{"formula": "VMnP", "sg": "#129", "xc": "AM05", "net magnetization [Bohr magnetons per atom]": 0.34}
{"formula": "GaAlN₂", "sg": "#156", "xc": "GW (G0W0 from PBE)", "computed band-gap energy [eV]": 4.06}
{"formula": "YLuSi2O7", "sg": "C2", "xc": "TPSS", "average volume per atom [Å³ per atom]": 12.8}
{"formula": "Cr₉Cu₃O₁₆", "sg": "#5", "xc": "PBE+U", "net magnetization [Bohr magnetons per atom]": 0.89}
{"formula": "BaMgOS", "sg": "#63", "xc": "PBEsol", "polycrystalline transverse sound velocity [km/s]": 2.832, "Debye temperature from elastic constants [K]": 345.9}
{"formula": "ScGaMgO4", "sg": "R3m", "xc": "WC", "reciprocal of the direction-averaged inverse hole effective mass [m_e]": 1.445}
{"formula": "Sr5Hg4Al", "sg": "P4/mmm", "xc": "SevenNet-l3i5 (machine-learned potential)", "remark": "without LO-TO splitting", "highest Γ-point phonon frequency [1/cm]": 130}
{"formula": "VOF", "sg": "#62", "xc": "LDA", "average volume per atom [Å³ per atom]": 9.3}
{"formula": "La₂BiAlO₆", "sg": "#148", "xc": "SevenNet-l3i5 (machine-learned potential)", "lowest q = 0 optical phonon frequency ν_opt (minus sign if imaginary) [1/cm]": 105.0}
{"formula": "luzonite-type InGa₃P₄", "xc": "PBEsol", "lowest q = 0 optical phonon frequency ν_opt (minus sign if imaginary) [1/cm]": 78.63, "Δn (ne − no)": 0.000}
{"formula": "AlGa3O6", "sg": "R3", "case": "+2% biaxial strain in the (0001) plane", "xc": "GFN1-xTB (tight binding)", "average volume per atom [Å³ per atom]": 10.6}
{"formula": "SnSi₄C₅", "sg": "#44", "case": "-4.5% biaxial strain in the (001) plane, other dimensions held", "xc": "PET-OMAD-S (machine-learned potential)", "strain energy [meV per atom]": 72.22, "direction-averaged in-plane stress σip (positive for tension) [GPa]": -25.07}
{"formula": "V₃BiSb", "sg": "#166", "xc": "MS2", "electronic density of states near the Fermi level (within about 0.2 eV) [states/eV per atom]": 0.955}
{"formula": "Cu₆AsPO₈", "sg": "#195", "xc": "SevenNet-l3i5 (machine-learned potential)", "lowest q = 0 optical phonon frequency ν_opt (minus sign if imaginary) [1/cm]": -98.14}
{"formula": "YSc₃InN₅", "sg": "#8", "case": "-1% biaxial strain in the (010) plane", "xc": "PET-OMAD-S (machine-learned potential)", "average volume per atom [Å³ per atom]": 11.9}
{"formula": "TiRhCoAl", "sg": "#47", "xc": "PET-OMat-S (machine-learned potential)", "average volume per atom [Å³ per atom]": 13.5}